{"compound": "Au1 Ba2 La1 O6", "space_group": "#7", "method": "DFT (r2SCAN)", "theoretical minimum direct band gap [eV]": 2.58}
{"compound": "Sn6SiO8", "space_group": "F-43m", "method": "an independent-particle absorption spectrum (r²SCAN, shifted to G0W0's gap)", "theoretical absorption onset relative to the band gap [eV]": 0.50, "birefringence at 589 nm": 0.000, "index of refraction at 589 nm": 2.25}